rhombohedral Re13Ce8B12 (R-3m) | DFT (r2SCAN) | elastic constant C11 366 GPa | elastic constant C12 139 GPa | elastic constant C13 172 GPa | elastic constant C33 315 GPa | elastic constant C44 70.6 GPa | elastic constant C14 3.5 GPa
rhombohedral PtV8Nb3 (R3m) | DFT (r2SCAN) | DOS(E_F) (with SOC) 0.90 per eV per atom | cohesive energy E_c including the spin-orbit interaction 5.23 eV atom⁻¹
orthorhombic Zn3Mg2 (Fdd2) | DFT (r2SCAN) | unscreened intraband plasma energy 6.26 eV | lowest of the three principal unscreened plasma energies 5.76 eV | lowest plasmon energy ħω_pl 11.75 eV | plasmonic quality factor −ε_1/ε_2 at 633 nm 1.9 | absorptance averaged over the solar spectrum in the opaque limit 15 % | luminous transmittance of a 10 nm thick film 18 %
triclinic Sn2NpTlCl8 (P-1) | r2SCAN+rVV10 | hole mass m_h at 22 degrees from [1−10] 23 m0 | hole effective mass m_h* at 16° from [001] 36 m0
tetragonal SnMgSrBr6 (P42nm) | r2SCAN+rVV10 | ΔE_f -1.58 eV atom⁻¹
monoclinic OsRbOCl4 (C2/m) | r2SCAN+rVV10 | m_h* along b 0.33 m0 | hole band mass in a direction inclined at 3° to [100] 11 m0
monoclinic RhCa2K3O6 (C2/m) | DFT (r2SCAN) | average volume per atom 14.6 A^3/atom
Rb2PbMgBr6 (P21/c) | r2SCAN+rVV10 | Rb 4p orbital occupancy per atom 6.0 | centroid of the occupied Rb 4p PDOS (E_VBM = 0) -9.23 eV | Pb 6s orbital occupancy per atom 2.0 | centroid of the occupied Pb 6s PDOS (E_VBM = 0) -6.22 eV | Pb 6p orbital occupancy per atom 1.4 | Br 4p orbital occupancy per atom 5.6
rhombohedral Fe4CoMgO8 (R3m) | hybrid DFT (HSE06) | calculated E_g^dir 2.65 eV
monoclinic lithium manganese sulfate | r2SCAN+U shifted to the HSE06 gap | refractive index in the long-wavelength limit 1.58 | high-frequency dielectric constant 2.49 | real refractive index (589 nm) 1.59 | zero-frequency electronic birefringence Δn(0) 0.010 | optical anisotropy Δn (589 nm) 0.010 | Abbe number V_d 75
hexagonal Al3ZnCa3Si2 (P-62m) | DFT (r2SCAN) | imaginary part of the interband dielectric function at 3 eV 18 | imaginary part of the interband dielectric function at 5 eV 5.4
hexagonal AuAgBa2As2 (P-6m2) | r2SCAN+rVV10 | reflectance at 450 nm 41 % | reflectance at 550 nm 47 % | reflectance at 633 nm 42 % | reflectance at 650 nm 41 %
tetragonal In2Au2La (P4/nmm) | DFT (r2SCAN) | imaginary part of the interband dielectric function at 3 eV 12 | imaginary part of the interband dielectric function at 5 eV 6.5
InCrBr3 (P21/c) | r2SCAN+U+rVV10 | ⟨q_Bader⟩(In) 0.75 e | ⟨q_Bader⟩(Cr) 1.27 e | ⟨q_Bader⟩(Br) -0.67 e
rhombohedral Zn7Ag2Y3 (R-3m) | DFT (r2SCAN) | small-sphere absorption in water over the 400–700 nm range 27 μm²/μm³ | small-sphere absorption in water over the 700–1350 nm range 3.8 μm²/μm³
Sr3TiIrO7 (I4mm) | hybrid DFT (HSE06) | calculated E_g 0.00 eV
monoclinic Zn2Ni4La3 (C2/m) | DFT (r2SCAN) | ρλ figure of merit along the worst transport axis 27.1 ×10⁻¹⁶ Ω m²
tetragonal Zn2Cu5Ni (P4/mmm) | DFT (r2SCAN) | minimum Cu–Zn interatomic distance 2.54 angstrom | minimum Ni–Cu interatomic distance 2.54 angstrom
monoclinic NpPa2K3Se6 (C2/m) | r2SCAN+rVV10 | minimum Pa–Se interatomic distance 2.91 angstrom | minimum Np–Se interatomic distance 2.95 angstrom | minimum K–Se interatomic distance 3.23 angstrom
cubic Ni7As (Fm-3m) | DFT (r2SCAN) | density of states at the Fermi energy 0.89 per eV per atom
tetragonal ZnTi2Hf (P4/mmm) | DFT (r2SCAN) | reflectance at 450 nm 49 % | reflectance at 550 nm 57 % | reflectance at 633 nm 60 % | reflectance at 650 nm 61 %
monoclinic La2Ba2Ge4O13 (C2/c) | hybrid DFT (HSE06) | calculated E_g^dir 5.62 eV | bandgap calculated with spin–orbit coupling (SOC) 5.62 eV
orthorhombic CuBa2Si3 (Fddd) | DFT (r2SCAN) | elastic constant C11 132 GPa | elastic constant C12 26.6 GPa | elastic constant C13 26.7 GPa | elastic constant C22 131 GPa | elastic constant C23 27.3 GPa | elastic constant C33 105 GPa
KV3Sb5 (P6/mmm) | r2SCAN+rVV10 | plasma frequency 2.56 eV | rms band velocity at the Fermi level 4.49 ×10⁵ m/s | product of electrical resistivity ρ and carrier mean free path λ 35.0 ×10⁻¹⁶ Ω m² | minimum plasma energy ħω_p 0.84 eV | plasma frequency along the direction where it is highest 3.07 eV | figure of merit ρλ along the optimal transport axis 24.3 ×10⁻¹⁶ Ω m²
beta-cesium monoantimonide | r2SCAN+rVV10 | energy above the convex hull 0.0 meV atom⁻¹ | atomisation energy per atom 2.41 eV atom⁻¹ | volumetric mass density 4.66 g/cm³ | DFT+SOC formation energy -0.627 eV atom⁻¹ [experiment: CsSb (P212121): density 4.58 g/cm³ (X-ray)]
orthorhombic ditantalum carbide (Ta2C) (Pbcn) | DFT (r2SCAN) | V_zz at the Ta nucleus -20.9 ×10²¹ V/m² | η_Q(Ta) 0.57 | Ta quadrupolar coupling constant C_Q (absolute value) 1600 MHz | position of the highest-frequency peak in the tantalum NQR spectrum 331 MHz | V_zz at the C nucleus -0.37 ×10²¹ V/m² | η_Q(C) 0.17
tetragonal Al2RhCo (P4/mmm) | DFT (r2SCAN) | real part of the dielectric constant at a wavelength of 633 nm 1.5 | Im(ε) at 633 nm 18
Ba2AuGa (P21/m) | DFT (r2SCAN) | Ga 4p orbital occupancy per atom 3.2 | Ga 4p-band center vs. E_F (occupied states) -1.44 eV
monoclinic Mg3(PO4)2·8H2O (C2/c) | r2SCAN+rVV10 | hole band mass in a direction inclined at 5° to [100] 13 m0 | hole effective mass at 5° from the normal to the ab plane 31 m0
Ca4Bi6O13 (Amm2) | DFT (r2SCAN) | elastic constant C11 137 GPa | elastic constant C12 36.0 GPa | elastic constant C13 50.9 GPa | elastic constant C22 88.7 GPa | elastic constant C23 33.2 GPa | elastic constant C33 131 GPa
Zr3RhAl3Si2 (P-62m) | DFT (r2SCAN) | imaginary part of the interband dielectric function at 0.5 eV 56 | imaginary part of the interband dielectric function at 0.75 eV 40 | imaginary part of the interband dielectric function at 1 eV 32 | imaginary part of the interband dielectric function at 1.25 eV 25 | imaginary part of the interband dielectric function at 1.5 eV 20 | imaginary part of the interband dielectric function at 2 eV 23
orthorhombic GaPd9La2 (Cmmm) | DFT (r2SCAN) | average volume per atom 18.3 A^3/atom